Calculated properties

| Formula | Functional | Shortest Mo–Si bond length between adsorbate and surface [angstrom] | Nearest-neighbor distance from adsorbate Mo to surface Mo [angstrom] | Shortest C–Si bond length between adsorbate and surface [angstrom] | Maximum Mo-C bond length within the adsorbate [angstrom] | d_max(C-C) within the adsorbate [angstrom] |
|---|---|---|---|---|---|---|
| Mo(cyclo[CCHCHCHCH])Cp adsorbed on Si-terminated hexagonal MoSi2(10-11) | rev-vdW-DF2 | 2.48 | 3.22 | 1.92 | 2.38 | 1.50 |